Computed values

Calculations on the 121Sb Mössbauer spectrum of MgInSb (No. 62) with r2SCAN+rVV10 yield an isomer shift against InSb (Sb) of 0.72 mm/s, a quadrupole coupling (Sb) of 4.28 mm/s, a field gradient Vzz (Sb) of -9.77 ×10²¹ V/m² and a field gradient's asymmetry (Sb) of 0.68.
With DFT (r2SCAN), we obtain for the 121Sb Mössbauer spectrum of LaOs₄Sb₁₂ (No. 204) an isomer shift against InSb (Sb) of 0.08 mm/s, a quadrupole coupling (Sb) of 8.84 mm/s, a field gradient Vzz (Sb) of -20.2 ×10²¹ V/m² and a field gradient's asymmetry (Sb) of 0.41.
Calculations on the 121Sb Mössbauer spectrum of Au₅Sn₄Sb (No. 166) with DFT (r2SCAN) yield an isomer shift against InSb (Sb) of -2.02 mm/s and a quadrupole coupling (Sb) of -0.19 mm/s.
With DFT (r2SCAN), we obtain for the 121Sb Mössbauer spectrum of half-Heusler YNiSb an isomer shift against InSb (Sb) of 2.15 mm/s and a quadrupole coupling (Sb) of 0.00 mm/s.
With DFT (r2SCAN), we obtain for the 121Sb Mössbauer spectrum of Ta2Ir2GaSb (I-42d) an isomer shift against InSb (Sb) of 3.16 mm/s, a quadrupole coupling (Sb) of -0.55 mm/s, a field gradient Vzz (Sb) of 1.25 ×10²¹ V/m² and a field gradient's asymmetry (Sb) of 0.00.
With DFT (r2SCAN), we obtain for the 121Sb Mössbauer spectrum of Tl₂U₃SbO₁₂ (No. 12) an isomer shift against InSb (Sb) of 8.01 mm/s, a quadrupole coupling (Sb) of -1.06 mm/s, a field gradient Vzz (Sb) of 2.41 ×10²¹ V/m² and a field gradient's asymmetry (Sb) of 0.46.
Calculations on the 121Sb Mössbauer spectrum of MgRu₂Sb (No. 225) with DFT (r2SCAN) yield an isomer shift against InSb (Sb) of 4.20 mm/s and a quadrupole coupling (Sb) of 0.00 mm/s.
With r2SCAN+rVV10, we obtain for the 121Sb Mössbauer spectrum of CeSb (Fm-3m) an isomer shift against InSb (Sb) of 1.06 mm/s, a quadrupole coupling (Sb) of -0.01 mm/s, a field gradient Vzz (Sb) of 0.018 ×10²¹ V/m² and a field gradient's asymmetry (Sb) of 0.00.
With r2SCAN+rVV10, we obtain for the 121Sb Mössbauer spectrum of FrRb₂Au₃Sb₂ (No. 166) an isomer shift against InSb (Sb) of 0.84 mm/s, a quadrupole coupling (Sb) of -0.16 mm/s, a field gradient Vzz (Sb) of 0.37 ×10²¹ V/m² and a field gradient's asymmetry (Sb) of 0.00.
With DFT (r2SCAN), we obtain for the 121Sb Mössbauer spectrum of Ba2Pt6GeSb (R-3m) an isomer shift against InSb (Sb) of 3.58 mm/s, a quadrupole coupling (Sb) of -1.28 mm/s, a field gradient Vzz (Sb) of 2.91 ×10²¹ V/m² and a field gradient's asymmetry (Sb) of 0.00.
Calculations on the 121Sb Mössbauer spectrum of Sr₂Pd₄Bi₃Sb (No. 115) with r2SCAN+rVV10 yield an isomer shift against InSb (Sb) of -0.25 mm/s, a quadrupole coupling (Sb) of 5.75 mm/s, a field gradient Vzz (Sb) of -13.1 ×10²¹ V/m² and a field gradient's asymmetry (Sb) of 0.00.
With r2SCAN+rVV10, we obtain for the 121Sb Mössbauer spectrum of La₃CSb (No. 194) an isomer shift against InSb (Sb) of 1.38 mm/s, a quadrupole coupling (Sb) of -1.76 mm/s, a field gradient Vzz (Sb) of 4.01 ×10²¹ V/m² and a field gradient's asymmetry (Sb) of 0.00.
With DFT (r2SCAN), we obtain for the 121Sb Mössbauer spectrum of Ni₁₄SnSb (No. 123) an isomer shift against InSb (Sb) of 3.02 mm/s, a quadrupole coupling (Sb) of -1.24 mm/s, a field gradient Vzz (Sb) of 2.82 ×10²¹ V/m² and a field gradient's asymmetry (Sb) of 0.00.
Calculations on the 121Sb Mössbauer spectrum of Ti4InC2Sb (P-6m2) with DFT (r2SCAN) yield an isomer shift against InSb (Sb) of -0.19 mm/s, a quadrupole coupling (Sb) of 11.55 mm/s, a field gradient Vzz (Sb) of -26.4 ×10²¹ V/m² and a field gradient's asymmetry (Sb) of 0.00.
Calculations on the 121Sb Mössbauer spectrum of La₅CoSb₂ (No. 55) with r2SCAN+rVV10 yield an isomer shift against InSb (Sb) of 1.43 mm/s, a quadrupole coupling (Sb) of -1.52 mm/s, a field gradient Vzz (Sb) of 3.48 ×10²¹ V/m² and a field gradient's asymmetry (Sb) of 0.73.
Calculations on the 121Sb Mössbauer spectrum of CrPt5Sb (P4/mmm) with DFT (r2SCAN) yield an isomer shift against InSb (Sb) of 2.46 mm/s, a quadrupole coupling (Sb) of 1.61 mm/s, a field gradient Vzz (Sb) of -3.67 ×10²¹ V/m² and a field gradient's asymmetry (Sb) of 0.00.